DFT results

We ran HSE06 on r2SCAN geometries on a Zn atom (bonded to 4 O; 3.81 Å from the defect) at interstitial H (charge -1; as H on metal; nearest metals Zn at 1.7 Å, In at 1.9 Å, Zn at 2.8 Å, Zn at 2.9 Å and Zn at 3.2 Å) in amorphous In-Ga-Zn-O (In:Ga:Zn = 1:3:6) (remark: such values missed their lab check; a learned potential made the glass; usually not the lowest form at this charge) and found that its ⁶⁷Zn quadrupolar coupling constant C_Q is 19.8 MHz. When a Zn atom (bonded to 4 O; 3.29 Å from the defect) at interstitial H (charge -1; as H on metal; nearest metals Ga at 1.6 Å, In at 2.9 Å, Zn at 2.9 Å, In at 3.1 Å and Zn at 3.1 Å) in amorphous InGaZnO₄ with a low mass density of 4.75 g cm⁻³ is calculated with r2SCAN meta-GGA (remark: such values missed their lab check; a learned potential made the glass; the structure isn't a minimum in HSE06; usually not the lowest form at this charge; includes a lasting rearrangement of the glass), the ⁶⁷Zn quadrupolar coupling constant C_Q is 27.2 MHz and the electric field gradient asymmetry parameter is 0.39. When a Zn atom (bonded to 5 O; 3.94 Å from the defect) at interstitial H (charge -1; as a hydroxyl; nearest metals Ga at 2.3 Å, Zn at 2.4 Å, Zn at 2.5 Å, Ga at 2.6 Å and In at 2.8 Å) in amorphous In-Ga-Zn oxide (In:Ga:Zn = 1:1:2) is calculated with LAK on r2SCAN geometries (remark: such values missed their lab check; a learned potential made the glass; metals trap two of the electrons, and in HSE06 such forms are almost never as stable as charge +1; includes a lasting rearrangement of the glass), the ⁶⁷Zn quadrupolar coupling constant C_Q is 18.3 MHz. When a Zn atom (bonded to 4 O; 3.93 Å from the defect) at an O vacancy (charge 0; the missing O was bonded to 3 In; nearest metals In at 1.8 Å, In at 1.9 Å, In at 2.7 Å, Zn at 3.0 Å and Zn at 3.3 Å) in a-In-Zn-O (cation ratio In:Zn = 1:1) is calculated with HSE06 on r2SCAN geometries (remark: such values missed their lab check; a learned potential made the glass), the ⁶⁷Zn quadrupolar coupling constant C_Q is -9.7 MHz. When a Zn atom (bonded to 4 O and 1 H; to 4 O without the defect; 1.91 Å from the defect) at interstitial H (charge -1; as H on metal; nearest metals In at 1.9 Å, Zn at 1.9 Å, Zn at 3.0 Å, In at 3.1 Å and In at 3.3 Å) in amorphous In-Ga-Zn-O (In:Ga:Zn = 5:1:6) is calculated with HSE06 on r2SCAN geometries (remark: such values missed their lab check; a learned potential made the glass; usually not the lowest form at this charge), the ⁶⁷Zn quadrupolar coupling constant C_Q is -18.0 MHz. We ran r2SCAN meta-GGA on a Zn atom (bonded to 4 O; 3.80 Å from the defect) at an O vacancy (charge 0; the missing O was bonded to 4 Zn; nearest metals Zn at 1.7 Å, Zn at 1.9 Å, Zn at 1.9 Å, Zn at 3.0 Å and In at 3.4 Å) in amorphous In-Ga-Zn-O (In:Ga:Zn = 1:1:4) (remark: such values missed their lab check; a learned potential made the glass) and found that its ⁶⁷Zn quadrupolar coupling constant C_Q is -22.1 MHz and its electric field gradient asymmetry parameter is 0.56. We ran LAK on r2SCAN geometries on a Zn atom (bonded to 4 O; 3.91 Å from the defect) at an O vacancy holding one H (charge -1; as H on metal; the missing O was bonded to 1 In and 3 Zn; nearest metals Zn at 2.0 Å, Zn at 2.1 Å, Zn at 2.4 Å, In at 2.5 Å and Zn at 3.1 Å) in a-In-Zn-O (cation ratio In:Zn = 1:3) (remark: such values missed their lab check; a learned potential made the glass; it may ionize in a larger cell; metals trap two of the electrons, and in HSE06 such forms are almost never as stable as charge +1; includes a lasting rearrangement of the glass) and found that its ⁶⁷Zn quadrupolar coupling constant C_Q is -15.7 MHz. We ran LAK on r2SCAN geometries on a Zn atom (bonded to 5 O; 3.05 Å from the defect) at an O vacancy holding one H (charge -1; as H on metal; the missing O was bonded to 2 Ga and 2 Zn; nearest metals Zn at 1.9 Å, Ga at 2.1 Å, Ga at 2.1 Å, Zn at 2.2 Å and Zn at 3.2 Å) in amorphous Ga-Zn oxide (Ga:Zn = 1:1) (remark: such values missed their lab check; a learned potential made the glass; metals trap two of the electrons, and in HSE06 such forms are almost never as stable as charge +1) and found that its ⁶⁷Zn quadrupolar coupling constant C_Q is -16.2 MHz. We ran LAK on r2SCAN geometries on a Zn atom (bonded to 4 O at 1.92 to 2.13 Å) in amorphous In-Ga-Zn-O (In:Ga:Zn = 2:1:1) (pristine structure from quench run 3) (remark: such values missed their lab check; a learned potential made the glass) and found that its ⁶⁷Zn quadrupolar coupling constant C_Q is 21.0 MHz. When a Zn atom (bonded to 4 O at 1.88 to 2.04 Å) in amorphous In-Ga-Zn oxide (In:Ga:Zn = 1:3:2) (defect-free, quenched sample 4) is calculated with r2SCAN meta-GGA (remark: such values missed their lab check; a learned potential made the glass), the ⁶⁷Zn quadrupolar coupling constant C_Q is -23.7 MHz and the electric field gradient asymmetry parameter is 0.28. We ran LAK on r2SCAN geometries on a Zn atom (bonded to 4 O; 3.31 Å from the defect) at an O vacancy (charge 0; the missing O was bonded to 1 In and 4 Zn; nearest metals Zn at 1.7 Å, Zn at 1.7 Å, In at 2.3 Å, Zn at 2.3 Å and Zn at 2.4 Å) in a-In-Zn-O (cation ratio In:Zn = 1:5) (remark: such values missed their lab check; a learned potential made the glass; it may ionize in a larger cell) and found that its ⁶⁷Zn quadrupolar coupling constant C_Q is 9.8 MHz. We ran HSE06 on r2SCAN geometries on a Zn atom (bonded to 5 O; 2.94 Å from the defect) at an O vacancy holding two H (charge 0; as two H on metals; the missing O was bonded to 2 In and 2 Zn; nearest metals Zn at 1.9 Å, In at 2.1 Å, In at 2.2 Å, Zn at 3.0 Å and Zn at 3.3 Å) in a-In-Zn-O (cation ratio In:Zn = 1:2) (remark: such values missed their lab check; a learned potential made the glass) and found that its ⁶⁷Zn quadrupolar coupling constant C_Q is -17.9 MHz. We ran r2SCAN with semicore states on a Zn atom (bonded to 5 O at 2.05 to 2.11 Å) in a-Ga-Zn-O (cation ratio Ga:Zn = 5:1) (pristine structure from quench run 2) (remark: such values missed their lab check; a learned potential made the glass) and found that its ⁶⁷Zn quadrupolar coupling constant C_Q is 13.0 MHz.